First-principles data

| Crystal | Case | Functional | Remark | Isotropic part of the ²⁹Si hyperfine tensor [MHz] | ²⁹Si dipolar hyperfine coupling T (A∥ = a_iso + 2T) [MHz] |
|---|---|---|---|---|---|
| 4H-SiC | beryllium–titanium complex (Be_Si–Ti_Si), 4H polytype, charge -1, spin 1/2, on the hexagonal site of Si and the quasi-cubic site of Si, about C1 symmetry, nucleus: Si with 4 C at 1.86 to 1.90 Å, 1.86 Å from the atom with the most spin, the 3rd highest in isotropic coupling's size of 3 such | DD-PBE0 on HSE06 geometries | the isotropic part lacks core polarization | 21.5 | 0.52 |